PBE gives Zr<sub>6</sub>CN<sub>5</sub> (P-3m1, #164) an E<sub>form</sub> of -1.64 eV atom⁻¹.
LDA gives AlGaYN<sub>3</sub> (P3m1, #156) (remark: doubtful: it includes the strain energy of another functional's geometry) an E<sub>form</sub> of -1.42 eV atom⁻¹.
PBE+D3(BJ) predicts that AlGaS<sub>3</sub> (R-3, #148) (remark: doubtful: it includes the strain energy of another functional's geometry) has an E<sub>form</sub> of -0.93 eV atom⁻¹.
SevenNet-l3i5 (machine-learned potential) gives HfWCN (P4/mmm, #123) an E<sub>form</sub> of -0.56 eV atom⁻¹.
PBEsol+D3 gives MgCdSn2O6 (R3) (remark: doubtful: it includes the strain energy of another functional's geometry) an E<sub>form</sub> of -1.90 eV atom⁻¹.
r2SCAN predicts that Ta<sub>2</sub>LuAlO<sub>8</sub> (P2, #3) has an E<sub>form</sub> of -3.34 eV atom⁻¹.
LDA predicts that NiCuAl3 (I4mm) (remark: doubtful: it includes the strain energy of another functional's geometry) has an E<sub>form</sub> of -0.31 eV atom⁻¹.
PBEsol gives Pb<sub>5</sub>Mg<sub>3</sub>O<sub>8</sub> (Imm2, #44) an E<sub>form</sub> of -1.57 eV atom⁻¹.